Simulation summary

| Crystal | Space group | Case | Functional | Result |
|---|---|---|---|---|
| CaYPt4Si4 | P4mm | - | r2SCAN | mass density 9.83 g/cm^3; energy relative to the most stable decomposition products 0 meV atom⁻¹; cohesive energy per atom 5.85 eV per atom; density of states at the Fermi level 0.42 per eV per atom |
| Al16P8I13Br11 | P1 | - | r2SCAN | mass density 3.62 g/cm^3; energy relative to the most stable decomposition products 50 meV atom⁻¹; cohesive energy per atom 3.27 eV per atom |
| ReAuAlSi | P4/nmm | - | r2SCAN | bulk modulus B_0 198 GPa |
| ilmenite NaBiO3 | R-3 | - | the study of doping limits (r2SCAN, against HSE06's band edges) | p-type pinning energy relative to the VBM 2.01 eV; n-type doping limit below the CBM -1.50 eV |
| A15 Mo3Ga(221) surface | Pm-3n | - | r2SCAN | γ_surf 3.04 J/m^2 |
| WSiO5 | P4/n | (001) surface | r2SCAN+U+rVV10 | γ_surf 0.49 J/m^2 |
| KSc9Zr4O2 | P-6m2 | - | r2SCAN | shear modulus of elasticity 43 GPa; Young's modulus 108 GPa |
| TlInP2 | I-42d | - | the study of doping limits (r2SCAN, against HSE06's band edges) | p-type pinning energy relative to the VBM -0.10 eV; n-type doping limit below the CBM -1.20 eV |